DFT results

- Ag(111)/Cu2CdSiSe4(010) contact: r2SCAN+rVV10 with HSE06 band edges (remark: this method failed a lab check: a barrier's change between two metals on one substrate) φ_Bn 0.363 eV, φ_Bp 1.21 eV
- monolayer MoTe2 supported on Tl(10-10): r2SCAN+rVV10 unrelaxed work of adhesion 0.414 J m-2, interfacial spacing 3.17 Å, contact work function 3.67 eV, vacuum level (VL) shift due to the added sheet 0.383 eV
- β-MoGe2 (space group I4/mmm, no. 139): r2SCAN meta-GGA magnetic moment per atom 0.0 μ_B/atom
- Ta(110)/OsAl2(001) interface: r2SCAN+rVV10 closest atomic contact across the interface 2.63 Å, interface dipole 1.82 eV
- TiN(100)/RbTmO2(0001) interface: r2SCAN+rVV10 closest atomic contact across the interface 3.57 Å, interface dipole 1.38 eV
- Pm-3m LaZn(110) on F-43m SiC(110): r2SCAN+rVV10 with HSE06 band edges (remark: this method failed a lab check: a barrier's change between two metals on one substrate) φ_Bn 0.688 eV, φ_Bp 1.54 eV
- Zr2Fe (space group I4/mcm): r2SCAN meta-GGA G 19 GPa, Young's modulus (Y) 54 GPa
- vertical MoTe2/SnS2 heterostructure of monolayers: HSE06 with r2SCAN's spin-orbit shift (remark: unreliable, as it has next to no gap) calculated band gap E_g of SnS2 2.46 eV, calculated band gap E_g of MoTe2 1.37 eV